Calculations on MAX-phase CGeTi₂ (-0.75% uniaxial strain along [0001]) with PBEsol yield an average Poisson strain of 0.203 %.
Calculations on rhombohedral B₆N₅Sb (#155) with GFN1-xTB (tight binding) yield an effective mass of electrons of 1.06 m_0.
Calculations on orthorhombic intermetallic Ni₃Cu₃Sn₂ (#25) (+0.5% biaxial strain in the (001) plane) with PBE (remark: doubtful) yield a mean in-plane normal stress in the tension-positive convention of 0.876 GPa.
Calculations on tetragonal ordered Ge₀.₁Si₀.₉ (#119) (+1.6% uniaxial strain along [100]) with SevenNet-l3i5 (machine-learned potential) yield a strain energy per atom of 2.030 meV/atom and an axial stress under uniaxial loading (tensile positive) of 1.963 GPa.
Calculations on cubic intermetallic Li₂Sr (#227) (on the lattice of Li2Ca) with PBEsol yield a mean nearest-neighbour (NN) spacing of 3.243 Å and a Sr-site bond length averaged over the 16 nearest neighbours of 3.635 Å.
Calculations on hexagonal zinc sulphide (#194) with SevenNet-l3i5 (machine-learned potential) yield a structural energy difference relative to the R3m form of 300.1 meV/atom.
With GLLB-SC, we obtain for rhombohedral zirconium tin sulfide (ZrSn₃S₈) (#166) an effective mass of electrons of 0.44 m_0.
With r²SCAN+D3(BJ)-ATM, we obtain for WS2 (P63/mmc) (+2% biaxial strain in the (0001) plane) a minimum optical phonon frequency ω_min at the Γ point (imaginary modes negative) of 23.11 1/cm.
With PBEsol, we obtain for orthorhombic Ge₂Si₂TiV (#22) a mean atomic volume of 14.0 Å³ per atom.
Calculations on monoclinic ordered ZrSe₁.₅Te₀.₅ (#8) with PBE+D3(BJ) yield a calculated energy gap of 0.00 eV.
Calculations on trigonal GeO₈Si₂Sn (#156) with rigid-ion Morse (force field) yield a minimum optical phonon frequency ω_min at the Γ point (imaginary modes negative) of -190.7 1/cm.
With PBEsol, we obtain for orthorhombic intermetallic Ag₄AuCuSn₂ (#38) an electronic DOS in a window of about ±0.2 eV centered on the Fermi energy of 0.269 states/eV per atom.
Calculations on orthorhombic O₈Si₂TaZr (#38) (at 1.5 GPa) with PET-OMat-S (machine-learned potential) yield a mean atomic volume of 12.0 Å³ per atom.
With PBE, we obtain for ε-zirconium dihydride a ΘD (elastic) of 370.1 K.
Calculations on hexagonal ordered Pd₂Ge₀.₅Sn₀.₅ (#187) with MACE-MPA-0 (machine-learned potential) yield a minimum optical phonon frequency ω_min at the Γ point (imaginary modes negative) of -47.53 1/cm.
Calculations on tetragonal GeO₄Ti (#113) with PBE yield a heat of formation of -2.29 eV/atom.
Calculations on Ge2Si (P3m1) (+4.5% biaxial strain in the (0001) plane) with rev-vdW-DF2 yield a mean atomic volume of 24.4 Å³ per atom.
With PBEsol, we obtain for ZrTi3Si3Ge (Pm) (+1.5% biaxial strain in the (010) plane, other dimensions held) an electronic DOS in a window of about ±0.2 eV centered on the Fermi energy of 0.323 states/eV per atom, a strain energy per atom of 7.136 meV/atom and a mean in-plane normal stress in the tension-positive convention of 4.803 GPa.
Calculations on ThCr2Si2-type Ba-122 (-2.25% biaxial strain in the (110) plane) with PBE (remark: doubtful) yield a lattice constant a of 3.955 Å, a lattice constant c of 12.34 Å, a ρ of 6.868 g/cc, a mean nearest-neighbour (NN) spacing of 2.515 Å, a shortest As–neighbor distance in the first coordination shell of 2.310 Å and a maximum first-shell bond length around arsenic of 2.310 Å. Experimentally, unstrained BaFe2As2 (I4/mmm) has a = 3.963 Å.
Calculations on cubic strontium iron copper oxide (Sr₂FeCuO₆) (#225) (+2.4% uniaxial strain along [111]) with PBEsol yield an electronic DOS in a window of about ±0.2 eV centered on the Fermi energy of 0.444 states/eV per atom, a DOS spin polarization near EF of -37.85 %, a maximum spin magnetic moment on a single atom of 2.316 μB and a strain energy per atom of 3.919 meV/atom.
With PBEsol, we obtain for rhombohedral CHf₂N (#166) (-1% biaxial strain in the (0001) plane) an electronic DOS in a window of about ±0.2 eV centered on the Fermi energy of 0.220 states/eV per atom, an average Fermi velocity of 9.100 10⁵ m/s and a mean in-plane normal stress in the tension-positive convention of -5.868 GPa.
With PBE, we obtain for orthorhombic gallium vanadate (#26) (-2% biaxial strain in the (001) plane) a maximum first-shell bond length around oxygen of 1.968 Å and an out-of-plane strain ε⊥ for the (001) orientation of 2.077 %.
Calculations on Pt3Pd5 (Cmm2) with PBEsol yield a lattice constant a of 5.494 Å, a length of lattice vector b of 7.770 Å, a lattice constant c of 5.500 Å, a ρ of 15.80 g/cc, a mean nearest-neighbour (NN) spacing of 2.743 Å and a shortest Pd–neighbor distance in the first coordination shell of 2.740 Å.
Calculations on trigonal Se₇TeV₃W (#156) (on the lattice of WMo3Se7Te) with r²SCAN+rVV10 yield an electronic DOS in a window of about ±0.4 eV centered on the Fermi energy of 0.203 states/eV per atom, a DOS spin polarization near EF of -26.43 % and a maximum spin magnetic moment on a single atom of 1.096 μB.